| crystal | case | method | remark | NQCC C_Q for Ga-71 [MHz] |
|---|---|---|---|---|
| low-density a-InGaZnO4 model with ρ = 5.53 g·cm⁻³ | Ga atom (bonded to 4 O; 2.71 Å from the defect) at an O vacancy holding two H (charge +2; as one H on metal and a hydroxyl; the missing O was bonded to 1 In, 1 Ga and 1 Zn; nearest metals Zn at 1.9 Å, In at 2.1 Å, Ga at 2.7 Å, Zn at 3.4 Å and Zn at 3.4 Å) | HSE06 on r2SCAN geometries | such values missed their lab check; a learned potential made the glass | 22.0 |